Simulation summary

A surface Ir atom (bonded to 9 Ir, and to N of the adsorbate; 0.3 Å above the adsorbate-free surface's top heavy atom; one of 3 alike) beside intact adsorbed ZrCp(NMe2)3 on adsorbate-free Ir (111) facet (surface concentration Γ = 0.98 nm⁻²) was studied in r2SCAN on r2SCAN+rVV10 geometries (remark: at best metastable, as a reacted form is lower), where its ground-state QTAIM charge of Ir equals -0.02 e and its Bader charge of Ir with the core hole (hole charge included) equals -0.15 e.